crystal; system; theory; remark; isotropic component of the ¹⁷⁷Hf hyperfine tensor [MHz]; b(¹⁷⁷Hf) in A∥ = a + 2b [MHz]
m-HfO2; Ta_i center, charge 0, spin 1/2, about C1 symmetry, nucleus: Hf with 7 O at 2.02 to 2.23 Å, 3.35 Å from the atom with the most spin; PBEsol on HSE06 geometries; "hardly checked against measurements for such a metal; the orbital term is left out, and may be large; the isotropic part lacks core polarization"; 9.62; 0.23